DFT results

crystal	space group	system	method	remark	result	measured
KGaH2	Cmcm	-	PBEsol	-	electron band mass 0.13 m₀	-
AgHg2GaS4	I-42m	+2% biaxial strain in the (001) plane, other dimensions held	HISS+SOC	-	calculated smallest valence-to-conduction band gap at the same k-point 1.622 eV; energy difference ΔE with respect to the unstrained lattice 8.174 meV per atom; mean in-plane stress σ_∥ (positive = tensile) 2.671 GPa	-
Al1 As1 B2 P2	Imm2	under 7.5 GPa pressure	HSE06	-	mean atomic volume 14.1 Å^3/atom	-
moganite (SiO2)	-	(100) plane strained biaxially by +3%, remaining dimensions unchanged	HSE12s	-	calculated energy gap 7.84 eV	unstrained SiO2 (phase not stated): band gap 8.95 eV
Ag2 Be1 I4	I-42m	-	PBEsol	-	low-frequency dielectric constant 6.3	-
Au2 Co1 Ru1	I-4m2	using the RuRhAu2 cell parameters	HSE06	-	frequency of the lowest Γ-point optical mode (negative values denote imaginary frequencies) 103.2 1/cm	-
Ag1 Au1 Br4	C2/c	-	HSE06+D3(BJ)	-	mean atomic volume 27.0 Å^3/atom	-
Au2 Be1 Br4	I-42m	-	PET-OMAD-S (machine-learned potential)	without LO-TO splitting	highest optical phonon frequency at Γ 478 1/cm	-